First-principles data

Compound  Symmetry  System  Functional  Result
BiCd2SbO6  R3  -  r2SCAN  magnetic moment 0.00 μ_B/atom
Ta24B6OTe47  Pm  no spin  r2SCAN+rVV10  E_form -0.51 eV/atom